Calculated properties

HgPb$_{2}$BaF$_{8}$ (space group Pmmm, orthorhombic) | r2SCAN meta-GGA | formation energy per atom -2.72 eV per atom
Pd$_{5}$TaP (space group P4/mmm, tetragonal) | r2SCAN meta-GGA | mean ε2 over 800–2500 nm (interband only, no Drude term) 32
In$_{5}$Mg$_{7}$ (space group C2/m, monoclinic) | r2SCAN meta-GGA | C$_{11}$ 69.2 GPa | C$_{12}$ 37.9 GPa | C$_{13}$ 33.3 GPa | C$_{22}$ 53.7 GPa | C$_{23}$ 36.8 GPa | C$_{33}$ 62.4 GPa
PbInO$_{5}$As (space group C2/c, monoclinic) | r2SCAN meta-GGA | electron effective mass in a direction tilted 10 degrees from the a axis 0.81 m0 | effective electron mass at 10° to the ab-plane normal 1.4 m0 | electron effective mass m$_{e}$* along the b direction 1.8 m0
La$_{3}$SiN (space group Pnma, orthorhombic) | r2SCAN+rVV10 | electric field gradient V$_{zz}$ at Si 1.73 ×10²¹ V/m² | η$_{Q}$(Si) 0.21 | electric field gradient V$_{zz}$ at N -0.42 ×10²¹ V/m² | η$_{Q}$(N) 0.56 | magnitude of the N quadrupole coupling constant 0.208 MHz | highest ν$_{NQR}$(N) 0.185 MHz
BiRbIF$_{3}$ (space group C2/m, monoclinic) | r2SCAN meta-GGA | E(VB) − E(VB−1) 0.16 eV
Y3Ir7Ga2 (space group R-3m) | r2SCAN meta-GGA | C$_{11}$ 346 GPa | C$_{12}$ 133 GPa | C$_{13}$ 134 GPa | C$_{33}$ 365 GPa | C$_{44}$ 70.0 GPa | C$_{14}$ 10.5 GPa
Au$_{4}$CuMg$_{2}$La (space group R-3m, rhombohedral) | r2SCAN meta-GGA | Fermi-level DOS projected onto La 5d orbitals (per eV per La atom) 0.94 | Fermi-level DOS projected onto La 4f orbitals (per eV per La atom) 0.088 | Fermi-level DOS projected onto Cu 3d orbitals (per eV per Cu atom) 0.076 | Fermi-level DOS projected onto Au 5d orbitals (per eV per Au atom) 0.060
PtYGe (space group Pnma, orthorhombic) | r2SCAN meta-GGA | formation energy per atom -1.23 eV per atom
NbRb$_{3}$Po$_{2}$Se$_{2}$ (space group Fmm2, orthorhombic) | r2SCAN+rVV10 | number of electrons in occupied 4p states per Se atom 4.7 | occupied Se 4p band center relative to the valence band maximum -1.87 eV
Ta$_{6}$TiC$_{3}$S$_{6}$ (space group C2/m, monoclinic) | r2SCAN meta-GGA | d ln M/d ln V 1.92 | bulk modulus 119 GPa
ZnNi$_{9}$Co$_{2}$ (space group P4/mmm, tetragonal) | r2SCAN meta-GGA | magnetic moment 0.82 μB/atom
YbP5O14 (space group C2/c) | r2SCAN meta-GGA | computed lowest direct bandgap 1.13 eV | bandgap calculated with spin–orbit coupling (SOC) 0.84 eV
LiRbF$_{2}$ (space group C2/c, monoclinic) | r2SCAN meta-GGA | m$_{h}$* (17° from c) 15 m0 | hole effective mass at 17° from the a* axis 24 m0
InPt$_{6}$Zr (space group P4/mmm, tetragonal) | r2SCAN meta-GGA | imaginary part of the dielectric constant due to interband transitions at 0.5 eV 17 | imaginary part of the dielectric constant due to interband transitions at 0.75 eV 23 | imaginary part of the dielectric constant due to interband transitions at 1 eV 31 | imaginary part of the dielectric constant due to interband transitions at 1.25 eV 30 | imaginary part of the dielectric constant due to interband transitions at 1.5 eV 38 | imaginary part of the dielectric constant due to interband transitions at 2 eV 31
OsNa$_{2}$KO$_{5}$ (space group Immm, orthorhombic) | r2SCAN meta-GGA | Os-projected spin moment magnitude from a calculation with spin-orbit coupling 0.28 Bohr magnetons
K$_{2}$P$_{3}$ (space group Fddd, orthorhombic) | r2SCAN + SOC | valence-band spin splitting Δ$_{v}$ 0.00 meV | valence-band linear Rashba/Dresselhaus spin-splitting coefficient 0.00 eV Å | conduction-electron spin splitting 0.00 meV | conduction-band spin-splitting coefficient α 0.00 eV Å
PuLiNa$_{2}$Cl$_{6}$ (space group R3, rhombohedral) | r2SCAN+rVV10 shifted to the HSE06 gap | zero-frequency electronic refractive index 1.64 | high-frequency dielectric constant 2.69 | refractive index n (λ = 589 nm) 1.66 | optical birefringence (λ → ∞) 0.009 | double refraction for 589 nm light 0.010 | Abbe number (ν$_{d}$) 53
Ca$_{2}$B$_{5}$ (space group C2/c, monoclinic) | r2SCAN meta-GGA | C$_{11}$ 180 GPa | C$_{12}$ 8.6 GPa | C$_{13}$ 61.8 GPa | C$_{22}$ 256 GPa | C$_{23}$ 39.0 GPa | C$_{33}$ 228 GPa
Zn$_{3}$PdRh$_{2}$Zr$_{3}$ (space group P-62m, hexagonal) | r2SCAN meta-GGA | imaginary part of the dielectric constant due to interband transitions at 0.5 eV 116 | imaginary part of the dielectric constant due to interband transitions at 0.75 eV 57 | imaginary part of the dielectric constant due to interband transitions at 1 eV 43 | imaginary part of the dielectric constant due to interband transitions at 1.25 eV 23 | imaginary part of the dielectric constant due to interband transitions at 1.5 eV 24 | imaginary part of the dielectric constant due to interband transitions at 2 eV 20
YGa6 (space group P4/nbm) | r2SCAN meta-GGA | Fermi-level DOS projected onto Y 4d orbitals (per eV per Y atom) 0.25 | Fermi-level DOS projected onto Ga 4s orbitals (per eV per Ga atom) 0.029 | Fermi-level DOS projected onto Ga 4p orbitals (per eV per Ga atom) 0.092
Ag2IrCl2F4 (space group P-1) | r2SCAN meta-GGA | minimum Ir–F interatomic distance 1.93 Å | minimum Ir–Cl interatomic distance 2.33 Å | minimum Ag–F interatomic distance 2.40 Å
PuUCl$_{6}$ (space group R-3, rhombohedral) | r2SCAN+U | distance to the convex hull 72 meV/atom | mass per unit volume 4.60 g/cm3
K$_{2}$Mo$_{2}$O$_{3}$(O$_{2}$)$_{4}$·4H$_{2}$O (space group P-1, triclinic) | r2SCAN shifted to the HSE06 gap | absorption threshold for vertical transitions at α = 1 μm⁻¹ 4.06 eV | computed offset of the absorption onset above the band gap 0.00 eV | absorption threshold for vertical transitions at α = 10 μm⁻¹ 4.10 eV | α$_{direct}$ at λ = 589 nm 0.00 per μm | ideal solar cell efficiency for a 0.5 μm thick absorber with direct absorption only 0.0 %
SnCu$_{2}$S$_{2}$ (space group Pm, monoclinic) | r2SCAN + SOC | r2SCAN+SOC band gap 0.66 eV
Ca2Pt3Al4Si (space group P-4m2) | r2SCAN meta-GGA | R at λ = 450 nm 59 % | R at λ = 550 nm 70 % | R at λ = 633 nm 61 % | R at λ = 650 nm 59 %
SnTaS4 (space group C2/m) | r2SCAN+rVV10 | minimum Ta–S interatomic distance 2.45 Å | minimum Sn–S interatomic distance 2.59 Å
CaNbF6 (space group C2) | HSE06 hybrid DFT | computed band gap 2.34 eV
AlIn$_{2}$ (space group I4/mcm, tetragonal) | r2SCAN meta-GGA | magnitude of the Al quadrupole coupling constant 2.54 MHz | highest ν$_{NQR}$(Al) 0.761 MHz
C$_{9}$H$_{6}$S$_{2}$ (space group P-1, triclinic) | r2SCAN+rVV10 | ⟨q$_{Bader}$⟩(C) -0.09 e | ⟨q$_{Bader}$⟩(H) 0.08 e | ⟨q$_{Bader}$⟩(S) 0.18 e
BiAlAu$_{6}$Ba$_{2}$ (space group R-3m, rhombohedral) | r2SCAN meta-GGA | real permittivity ε′ at 633 nm -4.3 | ε$_{2}$ at 633 nm 18
HgCuSrF$_{6}$ (space group C2, monoclinic) | r2SCAN meta-GGA | site-resolved magnetic moment (Cu) 0.77 Bohr magnetons